ωB97X-D3(BJ) predicts that the gas-phase ligand exchange Al(CH3CH(CH3)O)(CH3)2 + Ga(CH3)3 → Al(CH3)3 + Ga(CH3CH(CH3)O)(CH3)2 has a r_Al–C (new bond in product 1) of 1.96 Å, a MBO of the newly formed Al–C bond in product 1 of 1.06, a Hirshfeld partial charge on the Al atom of the first product of 0.59 e, an interatomic distance R(Ga-O) of the newly created bond in the second product of 1.80 Å, a Mayer bond order of the new Ga-O bond in the second product of 1.02 and a Hirshfeld partial charge q(Ga) in the second product of 0.55 e.